Simulation summary

crystal & symmetry & theory & remark & ΔH$_{mix}$ relative to Sr$_{2}$SnO$_{4}$ (Cmce) and Sr$_{2}$TiO$_{4}$ (Cmce) [meV atom⁻¹] \\
\hline
Sr$_{4}$TiSnO$_{8}$ & C2/m, no. 12 & LDA+U & doubtful: the cell and its end members may not have kept one structure & 5.808 \\